crystal  space group  system  method  surface formation energy [J/m^2]
Au3Pb2  P-3m1, No. 164  (0001)-oriented surface  r2SCAN+rVV10  0.4
ZnMn2S4  Fd-3m, No. 227  (310)-oriented surface  r2SCAN  0.6